formula & case & method & remark & result \\
\hline
substrate-free Hf$_{0.5}$Zr$_{0.5}$O$_{2}$ film 6 cation layers thick, cut parallel to the ($\bar{1}$11) plane of the monoclinic P21/c crystal & layer-ordered Hf/Zr, no adsorbates, 1 Ca on Hf sites with 1 O vacancy per 44 Å² cell, dopants in the middle layers & PBEsol on r2SCAN+rVV10 geometries & not checked against measurements & dopant solution energy per Ca atom, rock-salt CaO consumed and monoclinic HfO$_{2}$ released 1.414 eV per Ca; absolute change in vacuum-level offset upon doping 0.11 eV \\
free-standing wurtzite (P6_3mc) ZnO(0001) slab with 7 cation layers & p(2×2), +P face capped with 2 OH⁻ and −P face with 2 H⁺, 1 Ca on Zn sites per 36 Å², dopants in the top cation layer of the +P face & r2SCAN+rVV10 & not checked against measurements & solution energy (taking up rock-salt CaO and giving off wurtzite ZnO) -0.462 eV per Ca \\